Crystal, Space group, Case, Theory, Remark, Mean density of states in a window of roughly ±0.4 eV centred on E_F [states/eV per atom]
YFe2GeP, I4mm, "neutral Ge_P, 25-atom supercell", PBEsol, "doubtful: the average over energy may be far from the value at the Fermi level itself, and can even change the other way", 0.748
La3PSe2, P-3m1, "neutral V_Se, 24-atom supercell", HSE06, -, 0.423